Q: What does HSE06 give for an O vacancy near the interface, SiO2 on Si3N4 (at a depth of 0.4 Å in amorphous SiO2 from interface 1, 2-fold coordinated by Si) (remark: one site in one model)?
A: The net magnetic moment (spin only) in charge state 0 is 0.00 μB and the nearest Si–Si spacing across the vacancy for q = 0 is 2.38 Å.

Task: estimate the PBEsol + Boltzmann transport with a constant relaxation time result for HfPdGa (P-62c) (r²SCAN geometry) (remark: the same calculation in r2SCAN missed its lab check on Hall coefficients for a constant mean free path; so anisotropic that a polycrystal's value can lie far from the mean).
Answer: weak-field ordinary Hall coefficient at 295 K with the magnetic field along the a axis -13.6 ×10⁻¹⁰ m³/C, low-field ordinary Hall coeff. (295 K, B ∥ c, n-type negative) -7.72 ×10⁻¹⁰ m³/C and directionally averaged low-field Hall coefficient R_0 at T = 295 K -11.7 ×10⁻¹⁰ m³/C